monoclinic CrAuS4 (space group P2/m) was studied in r²SCAN, where its Au a-axis RMS displacement at 298 K equals 0.103 angstrom, its r.m.s. amplitude of vibration of gold parallel to the b axis at 298 K equals 0.068 angstrom, its rms displacement of Au along c at 298 K equals 0.073 angstrom, its Cr a-axis RMS displacement at 298 K equals 0.075 angstrom, its r.m.s. amplitude of vibration of chromium parallel to the b axis at 298 K equals 0.070 angstrom and its rms displacement of Cr along c at 298 K equals 0.080 angstrom.